Simulation summary

[r²SCAN] Gd2MgGe2 (P4/mbm): incompressibility = 75 GPa
[r²SCAN+rVV10] Na2LiGaBr4 (Imma): V/N = 25.8 Å³ per atom
[r²SCAN+U+rVV10] TiOI (Pmmn): titanium 3d occupation number per atom = 2.2, occupied Ti 3d band center relative to the valence band maximum = -2.67 eV, oxygen 2p occupation number per atom = 5.0, occupied O 2p band center relative to the valence band maximum = -4.92 eV, iodine 5p occupation number per atom = 5.3, occupied I 5p band center relative to the valence band maximum = -2.40 eV
[r²SCAN] Ti6V2Mo (P-1): resistivity × MFP, worst axis = 27.8 ×10⁻¹⁶ Ω m²
[r²SCAN+rVV10] KSb2Cl7 (P-1): splitting of the top two valence bands = 0.00 eV
[r²SCAN+U+rVV10] C10H18MnN4O10 (C2/m): effective mass of electrons along the crystallographic b axis = 3.5 m_0, effective mass of conduction electrons along a direction inclined 3° to the reciprocal lattice vector a* = 5.1 m_0, m_e* (3° from [001]) = 11 m_0
[r²SCAN] Sc3CoGa (Fmmm): bare plasma frequency ω_pl = 2.10 eV, Fermi velocity v_F (rms) = 2.07 ×10⁵ m/s, resistivity–mean free path product (ρλ) = 26.2 ×10⁻¹⁶ Ω m², lowest free-carrier plasma energy = 1.75 eV, highest plasma frequency ω_p in any direction = 2.62 eV, product of bulk resistivity and mean free path (ρ_0λ) along the optimal axis = 18.7 ×10⁻¹⁶ Ω m²
[r²SCAN] Ir3PdAl4 (P4/mmm): total DOS at the Fermi energy calculated with SOC = 0.28 per eV per atom